DFT results

crystal  symmetry  theory  remark  total magnetic moment per atom [Bohr magnetons per atom]
antiperovskite Ca₃SbN  -  r2SCAN  -  0.0
Mg₄GeSi  R3̄m  r²SCAN+rVV10  -  0.0
K₃SbO₄  P2/c  r²SCANh  -  0.0
CePtZn  Pnma  r²SCAN+rVV10  the magnetic order is undecided  0.3